crystal, system, method, "H–Si distance (bond to the surface, before recoil) [angstrom]", net atomic charge from Bader analysis of the H atom about to be kicked [e]
"Si(100)-(2×1), with one H on each dimer atom, then modified (added HF: 1.7 per nm²)", "recoil ejection of H from the surface, kick along the outward normal to the H atom, which has 1 H-Si bond to the surface and is outermost, 1.18 nm² cell at 0 K", r²SCAN, 1.49, -0.59